## β-zinc pyrophosphate (space group C2/m), Li interstitial, under the most favorable growth conditions for the defect
r²SCAN with HSE06 band edges results
remark: further charges may be stable
ΔH$_{f}$ (E$_{F}$ = E$_{VBM}$ + E$_{g}$/2): 0.91 eV